formula, case, method, remark, result
"Ge(100)-(2×1), with one H on each dimer atom", "reaction Ge-H* + Hf(NMe2)4 → Ge-NMe2* + HfH(NMe2)3 (Hf(NMe2)4 = tetrakis(dimethylamido)hafnium), 1.28 nm² cell", optB88-vdW//r2SCAN+rVV10, r2SCAN+rVV10 missed its lab check on barriers; a lower path may exist, Ea from the adsorbed state 1.00 eV; ETS relative to the separated reactants 0.15 eV
amorphous MoO3 with 4.1 OH per nm² (a model of molybdenum's native oxide), "reaction C4H12NOSi* + H* → C4H13NOSi at a full inhibitor layer of bis(dimethylamino)dimethylsilane (bound by SiMe2(NMe2)2 + H* → SiC4H12N* + C2H7N; 2.0 per nm²), 1.46 nm² cell", r2SCAN+rVV10, this method missed its lab check on layers' densities and losses; one patch of a glass that a learned potential made, barrier height 1.64 eV; ΔE_rxn to the separated products 2.06 eV
"hydroxylated rutile SnO2(110), with 4.7 terminal OH and 4.7 bridging OH per nm²", "reaction O-H* + MoO2Cl2 → O-MoOCl2(OH)*, in-plane cell area 1.29 nm²", HSE06-D3(BJ)//r2SCAN+rVV10, r2SCAN+rVV10 missed its lab check on barriers; a lower path may exist; other bonds change too; sensitive to the slab's thickness, Ea from the adsorbed state 0.50 eV; ETS relative to the separated reactants -0.65 eV
native-oxide model for ruthenium consisting of a disordered RuO2 layer on Ru(0001) with 3.8 OH per square nanometre, "reaction C4H9S* + H2O → BuSH + OH* at a full inhibitor layer of butanethiol (bound by BuSH + OH* → C4H9S* + H2O; 3.8 per nm²), in-plane cell area 1.57 nm²", RPBE//r2SCAN+rVV10, r2SCAN+rVV10 missed its lab check on layers' densities and losses; a higher saddle may lie on the way; a structure isn't fully relaxed; its electronic state is in doubt; one patch of a glass that a learned potential made, Ea from the adsorbed state 1.88 eV; ETS relative to the separated reactants 1.98 eV